Relaxed structures from a DFT study of F on N's site at the perfect basal screw dislocation in GaN (P63mc)

They can include metastable forms and reference structures, such as a clean host or a free molecule. Learned potentials proposed many of the starting structures, and made any amorphous part.

The defect in the perfect supercell (FGa288N287), relaxed in r2SCAN:
576
Lattice="16.5425 -15.5511 0 16.5425 15.5511 0 0 0 12.7345" pbc="T T T"
N 12.861 -8.411 -0.001
N 23.894 -8.419 -0.001
Ga 9.188 -7.778 0.002
N 9.193 -5.826 0.003
N 14.704 -5.827 -0.001
N 20.217 -5.833 -0.001
N 25.732 -5.827 0.004
Ga 7.355 -5.188 0.007
Ga 12.867 -5.187 0.001
Ga 23.893 -5.19 0.001
N 7.358 -3.235 0.007
N 12.868 -3.234 0.002
N 18.379 -3.238 0
N 23.891 -3.237 0.001
N 29.413 -3.229 0.009
Ga 3.672 -2.598 0.02
Ga 9.195 -2.595 0.004
Ga 14.706 -2.596 0.001
Ga 20.216 -2.6 0.001
Ga 25.728 -2.598 0.001
N 9.197 -0.642 0.002
N 14.706 -0.643 0.002
N 20.214 -0.646 0.002
Ga 7.361 -0.003 0.004
Ga 12.869 -0.003 0.003
Ga 18.377 -0.006 0.002
Ga 23.882 -0.006 0
N 18.377 1.947 0.004
N 23.885 1.947 0.001
N 12.867 1.951 0.003
Ga 9.193 2.589 0.001
Ga 14.704 2.591 0.003
Ga 20.214 2.586 0.003
N 9.191 4.542 0.001
N 14.705 4.544 0.006
N 20.215 4.538 0.005
N 25.728 4.542 -0.001
Ga 7.352 5.179 -0.001
Ga 12.869 5.186 0.004
Ga 18.379 5.181 0.007
Ga 23.89 5.18 0.003
N 12.872 7.141 0.006
N 18.38 7.133 0.012
N 23.894 7.132 0.004
Ga 9.19 7.771 0.002
Ga 14.71 7.788 0.014
Ga 20.214 7.779 0.01
N 14.716 9.747 0.023
N 20.212 9.736 0.014
Ga 12.872 10.369 0.011
Ga 18.375 10.404 0.041
Ga 14.716 12.965 0.023
N 18.368 12.373 0.068
F 0.471 -0.141 0.832
N 15.555 -13.542 1.588
Ga 17.449 -13.014 1.567
N 11.941 -11.005 1.589
N 17.453 -11.044 1.575
Ga 15.621 -10.379 1.584
Ga 21.136 -10.379 1.595
N 10.107 -8.417 1.594
N 15.623 -8.425 1.587
N 21.136 -8.425 1.591
Ga 11.943 -7.774 1.592
Ga 17.46 -7.785 1.586
Ga 22.974 -7.784 1.592
N 6.439 -5.83 1.598
N 11.948 -5.824 1.592
N 17.461 -5.832 1.59
N 22.974 -5.83 1.592
Ga 10.11 -5.187 1.595
Ga 15.623 -5.19 1.591
Ga 21.135 -5.193 1.591
Ga 26.652 -5.188 1.595
N 4.605 -3.241 1.602
N 10.113 -3.234 1.595
N 15.624 -3.237 1.593
N 21.134 -3.24 1.592
N 26.649 -3.234 1.594
Ga 6.439 -2.599 1.6
Ga 11.95 -2.596 1.594
Ga 17.461 -2.598 1.592
Ga 22.971 -2.6 1.593
Ga 28.487 -2.594 1.596
N 6.438 -0.645 1.588
N 11.951 -0.643 1.594
N 17.46 -0.645 1.594
N 22.968 -0.646 1.593
N 28.468 -0.636 1.591
Ga 4.596 -0.011 1.608
Ga 10.114 -0.003 1.594
Ga 15.623 -0.004 1.594
Ga 21.131 -0.007 1.593
Ga 26.628 -0.003 1.593
Ga 31.835 0.119 1.558
N 4.596 1.941 1.578
N 15.622 1.949 1.595
N 21.132 1.946 1.595
N 10.112 1.95 1.592
N 26.638 1.95 1.591
Ga 6.434 2.583 1.592
Ga 11.949 2.591 1.594
Ga 17.459 2.588 1.596
Ga 22.969 2.586 1.594
Ga 28.473 2.595 1.588
N 6.432 4.537 1.59
N 11.949 4.545 1.595
N 17.46 4.54 1.598
N 22.973 4.538 1.594
Ga 10.111 5.181 1.593
Ga 15.623 5.183 1.598
Ga 21.135 5.176 1.595
Ga 26.644 5.182 1.592
N 10.111 7.134 1.594
N 15.625 7.135 1.601
N 21.139 7.127 1.595
Ga 11.949 7.776 1.597
Ga 17.463 7.773 1.603
Ga 22.975 7.769 1.597
N 11.948 9.729 1.599
N 17.471 9.722 1.617
Ga 15.653 10.406 1.609
Ga 21.142 10.356 1.605
N 15.682 12.376 1.613
Ga 17.564 13.094 1.767
N 18.353 -13.732 3.127
Ga 1.8 -0.253 3.1
Ga 14.676 -12.93 3.203
N 14.693 -10.991 3.184
N 20.205 -11.047 3.173
Ga 12.855 -10.361 3.183
Ga 18.374 -10.393 3.166
N 12.862 -8.412 3.183
N 18.377 -8.435 3.175
N 23.895 -8.422 3.182
Ga 9.188 -7.779 3.187
Ga 14.705 -7.785 3.181
Ga 20.214 -7.788 3.18
N 9.194 -5.827 3.187
N 14.705 -5.831 3.182
N 20.216 -5.834 3.182
N 25.731 -5.827 3.186
Ga 7.355 -5.191 3.191
Ga 12.868 -5.189 3.185
Ga 18.379 -5.192 3.181
Ga 23.892 -5.192 3.185
N 7.359 -3.237 3.191
N 12.869 -3.236 3.185
N 18.379 -3.239 3.184
N 23.891 -3.238 3.185
N 29.414 -3.226 3.187
Ga 3.708 -2.63 3.219
Ga 9.195 -2.597 3.187
Ga 14.706 -2.597 3.184
Ga 20.216 -2.6 3.184
Ga 25.728 -2.599 3.186
N 3.729 -0.679 3.206
N 9.195 -0.643 3.184
N 14.705 -0.644 3.185
N 20.214 -0.647 3.185
N 25.72 -0.645 3.186
N 31.218 -0.633 3.186
Ga 7.355 -0.009 3.185
Ga 12.868 -0.004 3.185
Ga 18.377 -0.006 3.185
Ga 23.883 -0.007 3.186
Ga 29.358 0.001 3.202
N 7.354 1.945 3.181
N 12.867 1.95 3.185
N 18.377 1.947 3.187
N 23.886 1.946 3.185
N 29.388 1.954 3.184
Ga 3.64 2.531 3.166
Ga 9.191 2.587 3.184
Ga 14.704 2.588 3.186
Ga 20.214 2.585 3.187
Ga 25.722 2.588 3.185
N 9.191 4.54 3.184
N 14.704 4.541 3.188
N 20.217 4.537 3.189
N 25.729 4.54 3.185
Ga 7.352 5.176 3.182
Ga 12.868 5.184 3.187
Ga 18.379 5.177 3.191
Ga 23.89 5.177 3.187
N 12.87 7.138 3.188
N 18.382 7.128 3.196
N 23.894 7.129 3.189
Ga 9.19 7.77 3.185
Ga 14.709 7.781 3.188
Ga 20.227 7.754 3.194
N 14.713 9.738 3.187
N 20.243 9.697 3.199
Ga 18.399 10.314 3.224
Ga 12.872 10.368 3.188
Ga 14.718 12.954 3.188
N 18.442 12.221 3.293
Ga 17.468 -13.018 4.725
N 15.613 -13.609 4.764
N 11.94 -11.008 4.774
N 17.46 -11.046 4.753
Ga 15.629 -10.377 4.772
Ga 21.129 -10.391 4.761
N 10.108 -8.418 4.778
N 15.625 -8.424 4.773
N 21.134 -8.433 4.768
Ga 11.945 -7.777 4.777
Ga 17.462 -7.786 4.767
Ga 22.972 -7.787 4.773
N 6.445 -5.835 4.786
N 11.949 -5.826 4.777
N 17.462 -5.833 4.772
N 22.973 -5.833 4.775
Ga 10.111 -5.188 4.779
Ga 15.624 -5.191 4.774
Ga 21.135 -5.194 4.774
Ga 26.652 -5.19 4.778
N 4.627 -3.255 4.809
N 10.114 -3.235 4.779
N 15.624 -3.238 4.776
N 21.134 -3.24 4.775
N 26.649 -3.237 4.777
Ga 6.45 -2.6 4.79
Ga 11.951 -2.596 4.777
Ga 17.461 -2.599 4.775
Ga 22.971 -2.6 4.776
Ga 28.488 -2.602 4.78
N 0.911 -0.68 4.81
N 6.452 -0.647 4.784
N 11.951 -0.643 4.777
N 17.459 -0.646 4.777
N 22.968 -0.647 4.777
N 28.469 -0.647 4.785
Ga 4.607 -0.016 4.782
Ga 10.114 -0.004 4.776
Ga 15.623 -0.005 4.777
Ga 21.131 -0.008 4.777
Ga 26.632 -0.006 4.78
Ga 32.179 -0.011 4.774
N 4.59 1.938 4.763
N 10.111 1.949 4.775
N 15.621 1.948 4.779
N 21.132 1.945 4.779
N 26.64 1.948 4.777
Ga 6.428 2.582 4.768
Ga 11.949 2.589 4.777
Ga 17.459 2.586 4.779
Ga 22.969 2.584 4.778
Ga 28.474 2.592 4.779
N 6.43 4.535 4.771
N 11.948 4.543 4.778
N 17.459 4.539 4.783
N 22.974 4.536 4.779
Ga 10.11 5.18 4.776
Ga 15.62 5.178 4.781
Ga 21.136 5.172 4.783
Ga 26.645 5.181 4.777
N 10.111 7.134 4.776
N 15.618 7.129 4.783
N 21.142 7.121 4.789
Ga 11.949 7.774 4.779
Ga 17.459 7.755 4.794
Ga 22.978 7.765 4.783
N 11.95 9.728 4.78
N 17.456 9.698 4.809
Ga 21.148 10.348 4.793
Ga 15.626 10.357 4.789
N 15.623 12.311 4.787
Ga 17.473 12.92 4.82
N 18.381 -13.611 6.341
Ga 18.377 -10.388 6.345
Ga 1.848 -0.014 6.347
Ga 14.702 -12.967 6.36
N 14.701 -11.014 6.36
N 20.217 -11.018 6.36
Ga 12.864 -10.371 6.364
N 12.866 -8.419 6.366
N 18.378 -8.431 6.357
N 23.894 -8.421 6.364
Ga 9.19 -7.78 6.371
Ga 14.704 -7.781 6.363
Ga 20.216 -7.79 6.359
N 9.196 -5.828 6.372
N 14.705 -5.829 6.365
N 20.217 -5.835 6.364
N 25.732 -5.828 6.37
Ga 7.358 -5.191 6.376
Ga 12.868 -5.188 6.368
Ga 18.38 -5.192 6.364
Ga 23.893 -5.192 6.367
N 7.367 -3.239 6.381
N 12.869 -3.235 6.369
N 18.379 -3.239 6.367
N 23.891 -3.239 6.368
N 29.407 -3.235 6.373
Ga 3.685 -2.61 6.383
Ga 9.2 -2.596 6.374
Ga 14.706 -2.597 6.368
Ga 20.215 -2.6 6.367
Ga 25.728 -2.6 6.369
N 3.686 -0.655 6.372
N 9.202 -0.643 6.371
N 14.706 -0.644 6.369
N 20.212 -0.647 6.368
N 25.72 -0.646 6.369
N 31.235 -0.644 6.358
Ga 7.366 -0.005 6.369
Ga 12.869 -0.003 6.368
Ga 18.376 -0.006 6.369
Ga 23.884 -0.008 6.369
Ga 29.402 -0.004 6.367
N 7.354 1.949 6.362
N 12.867 1.95 6.369
N 18.376 1.947 6.372
N 23.887 1.946 6.37
N 29.402 1.95 6.363
Ga 3.675 2.579 6.353
Ga 9.192 2.588 6.365
Ga 14.704 2.588 6.371
Ga 20.213 2.584 6.371
Ga 25.723 2.587 6.369
N 9.19 4.542 6.367
N 14.704 4.541 6.374
N 20.216 4.535 6.375
N 25.728 4.539 6.369
Ga 7.351 5.176 6.362
Ga 12.866 5.181 6.371
Ga 18.379 5.173 6.377
Ga 23.89 5.177 6.372
N 12.865 7.134 6.372
N 18.381 7.123 6.385
N 23.896 7.129 6.375
Ga 9.19 7.77 6.368
Ga 14.704 7.771 6.376
Ga 20.22 7.762 6.378
N 14.703 9.724 6.381
N 20.224 9.712 6.383
Ga 18.385 10.348 6.39
Ga 12.867 10.363 6.375
N 18.393 12.296 6.411
Ga 14.704 12.953 6.375
Ga 17.46 -12.962 7.926
N 17.459 -11.01 7.943
Ga 15.621 -10.372 7.95
Ga 21.138 -10.374 7.948
Ga 17.461 -7.783 7.949
N 0.912 -0.65 7.926
Ga 32.162 -0.008 7.947
N 4.599 1.947 7.947
N 15.621 -13.604 7.95
N 11.943 -11.01 7.955
N 10.109 -8.419 7.962
N 15.622 -8.42 7.955
N 21.137 -8.421 7.953
Ga 11.947 -7.779 7.958
Ga 22.975 -7.782 7.956
N 6.437 -5.829 7.967
N 11.95 -5.827 7.96
N 17.461 -5.83 7.955
N 22.975 -5.829 7.959
Ga 10.112 -5.188 7.963
Ga 15.624 -5.189 7.957
Ga 21.136 -5.192 7.956
Ga 26.651 -5.189 7.962
N 4.605 -3.239 7.978
N 10.117 -3.235 7.965
N 15.624 -3.236 7.959
N 21.134 -3.239 7.958
N 26.649 -3.236 7.961
Ga 6.441 -2.599 7.967
Ga 11.952 -2.595 7.962
Ga 17.461 -2.598 7.959
Ga 22.971 -2.6 7.959
Ga 28.487 -2.597 7.963
N 6.446 -0.645 7.96
N 11.954 -0.642 7.961
N 17.459 -0.645 7.961
N 22.964 -0.647 7.958
N 28.479 -0.643 7.954
Ga 4.61 -0.007 7.95
Ga 10.119 -0.003 7.96
Ga 15.623 -0.004 7.961
Ga 21.128 -0.007 7.96
Ga 26.641 -0.006 7.957
N 15.621 1.949 7.963
N 21.13 1.946 7.963
N 26.644 1.948 7.958
N 10.112 1.951 7.958
Ga 6.437 2.587 7.953
Ga 11.95 2.59 7.961
Ga 17.459 2.587 7.965
Ga 22.967 2.586 7.961
Ga 28.482 2.589 7.955
N 6.434 4.54 7.956
N 11.948 4.543 7.963
N 17.459 4.54 7.969
N 22.971 4.538 7.963
Ga 10.11 5.181 7.959
Ga 15.622 5.181 7.966
Ga 21.134 5.177 7.966
Ga 26.647 5.18 7.959
N 10.11 7.134 7.96
N 15.622 7.134 7.97
N 21.138 7.129 7.971
Ga 11.948 7.773 7.965
Ga 17.461 7.769 7.974
Ga 22.975 7.769 7.966
N 11.947 9.726 7.967
N 17.462 9.721 7.984
Ga 15.625 10.364 7.972
Ga 21.141 10.359 7.972
N 15.623 12.318 7.971
Ga 17.465 12.948 7.981
N 18.383 -13.595 9.52
Ga 14.698 -12.963 9.538
N 14.699 -11.009 9.541
N 20.219 -11.007 9.543
Ga 12.861 -10.369 9.545
Ga 18.382 -10.365 9.531
N 12.865 -8.417 9.55
N 18.381 -8.415 9.542
N 23.895 -8.418 9.549
Ga 14.703 -7.775 9.545
Ga 20.219 -7.779 9.544
N 14.705 -5.824 9.549
N 20.218 -5.827 9.548
Ga 18.379 -5.191 9.548
N 3.687 -0.638 9.543
N 25.712 -0.646 9.541
N 31.238 -0.636 9.543
Ga 1.847 0.001 9.469
Ga 7.369 -0.004 9.546
Ga 23.879 -0.006 9.548
Ga 29.398 -0.003 9.542
N 7.359 1.949 9.545
N 29.401 1.951 9.547
Ga 3.681 2.592 9.535
Ga 9.196 2.59 9.549
Ga 25.72 2.589 9.547
N 25.727 4.542 9.55
Ga 7.355 5.181 9.546
Ga 9.188 -7.779 9.553
N 9.192 -5.826 9.555
N 25.732 -5.827 9.554
Ga 7.354 -5.189 9.558
Ga 12.867 -5.186 9.551
Ga 23.893 -5.191 9.551
N 7.359 -3.236 9.56
N 12.869 -3.234 9.553
N 18.378 -3.238 9.55
N 23.89 -3.238 9.551
N 29.409 -3.231 9.556
Ga 3.68 -2.597 9.562
Ga 9.196 -2.597 9.555
Ga 14.707 -2.596 9.552
Ga 20.216 -2.6 9.551
Ga 25.727 -2.599 9.552
N 9.202 -0.643 9.552
N 14.706 -0.643 9.553
N 20.213 -0.647 9.552
Ga 12.87 -0.002 9.553
Ga 18.377 -0.006 9.553
N 18.376 1.947 9.556
N 23.884 1.947 9.551
N 12.867 1.951 9.553
Ga 14.705 2.591 9.556
Ga 20.213 2.587 9.555
N 9.193 4.543 9.551
N 14.705 4.544 9.559
N 20.215 4.54 9.558
Ga 12.867 5.183 9.555
Ga 18.378 5.183 9.561
Ga 23.889 5.18 9.554
N 12.868 7.137 9.557
N 18.379 7.136 9.568
N 23.893 7.133 9.558
Ga 9.191 7.771 9.552
Ga 14.707 7.777 9.562
Ga 20.218 7.772 9.562
N 14.707 9.732 9.568
N 20.221 9.725 9.565
Ga 12.868 10.366 9.559
Ga 18.383 10.366 9.572
N 18.385 12.318 9.579
Ga 14.705 12.961 9.561
N 0.925 -0.635 11.039
N 15.621 -13.591 11.138
Ga 17.452 -12.929 11.097
N 11.939 -11.004 11.136
N 17.455 -10.99 11.122
Ga 15.616 -10.356 11.128
Ga 21.142 -10.363 11.132
N 10.107 -8.416 11.144
N 15.621 -8.409 11.137
N 21.138 -8.414 11.136
Ga 11.945 -7.776 11.14
Ga 17.462 -7.781 11.137
Ga 22.977 -7.779 11.141
N 11.948 -5.824 11.143
N 17.462 -5.829 11.14
N 22.975 -5.827 11.143
Ga 10.111 -5.187 11.146
Ga 15.624 -5.189 11.142
Ga 21.136 -5.192 11.142
Ga 26.651 -5.189 11.147
N 10.114 -3.234 11.147
N 15.624 -3.236 11.144
N 21.134 -3.239 11.143
N 26.647 -3.237 11.145
Ga 11.951 -2.595 11.145
Ga 17.461 -2.598 11.143
Ga 22.971 -2.6 11.143
Ga 28.486 -2.6 11.146
N 6.454 -0.646 11.14
N 11.952 -0.641 11.145
N 17.46 -0.645 11.145
N 22.967 -0.646 11.143
N 28.445 -0.647 11.112
Ga 4.638 0.001 11.116
Ga 10.115 -0.002 11.145
Ga 15.623 -0.004 11.145
Ga 21.13 -0.007 11.144
Ga 26.618 -0.003 11.13
Ga 32.159 0.005 11.134
N 15.622 1.949 11.146
N 21.131 1.946 11.146
N 26.635 1.95 11.138
N 4.606 1.953 11.127
N 10.112 1.951 11.143
Ga 6.445 2.592 11.135
Ga 11.95 2.591 11.146
Ga 17.459 2.589 11.147
Ga 22.967 2.587 11.144
Ga 28.469 2.596 11.13
N 6.436 4.543 11.139
N 11.949 4.545 11.147
N 22.971 4.54 11.146
Ga 10.111 5.182 11.144
Ga 21.133 5.182 11.149
Ga 26.643 5.183 11.141
N 10.111 7.135 11.145
Ga 11.95 7.776 11.149
Ga 22.973 7.773 11.149
N 6.433 -5.825 11.151
N 4.596 -3.228 11.159
Ga 6.439 -2.601 11.151
N 17.459 4.542 11.151
Ga 15.624 5.188 11.151
N 15.626 7.143 11.155
N 21.135 7.135 11.154
Ga 17.464 7.787 11.161
N 11.95 9.729 11.152
N 17.467 9.744 11.173
Ga 15.628 10.379 11.159
Ga 21.136 10.367 11.157
N 15.628 12.338 11.158
Ga 17.471 12.964 11.175
Ga 1.972 0.115 12.445
N 18.413 -13.544 12.674
Ga 14.671 -12.927 12.703
N 14.692 -10.988 12.718
N 20.226 -10.993 12.725
Ga 12.852 -10.36 12.729
Ga 18.377 -10.38 12.726
N 18.378 -8.426 12.729
Ga 14.703 -7.779 12.732
Ga 20.217 -7.787 12.732
Ga 18.38 -5.192 12.733
N 3.694 -0.634 12.72
N 25.719 -0.643 12.732
N 31.142 -0.633 12.683
Ga 29.322 0.002 12.695
N 7.355 1.95 12.731
N 29.382 1.957 12.723
Ga 3.709 2.619 12.721
Ga 25.721 2.589 12.733
